NiRu4V3 (space group I4/mmm), (100) surface, 10.5 Å thin film / r²SCAN+rVV10 / surface energy: 3.1 J/m2
Pb6SSe2Te3 (space group P1), neutral V_Pb (next to 4 Se and 2 Te), pure-element reservoirs, 24-atom supercell / PET-MAD-S 1.6 (machine-learned potential) / formation energy: 1.4 eV
ordered In0.75Ga0.25Te0.25Se0.25S0.5 (space group Pm) / HSE06 / hole mass (harmonic mean over directions): 0.452 m_e
BaWO4 (barium tungstate) (space group C2/c), P_O, 1 in every 16 substituted / PBEsol / substitution energy: 6.1 eV